Computed values

Formula, Space group, Theory, D_calc [g cm⁻³], Decomposition energy ΔEd (compound minus competing phases) [meV/atom], Cohesive energy Ec [eV atom⁻¹]
Sr4CoNbO8, Cmmm, r2SCAN+rVV10, 5.64, -26, 5.94